- CuCd2InS4 (I-42m, No. 121): r²SCAN shear modulus G 21 GPa, elastic modulus (E) 58 GPa
- Cu5V2O10 (P-1, No. 2): r2SCAN+U shear modulus G 41 GPa, elastic modulus (E) 107 GPa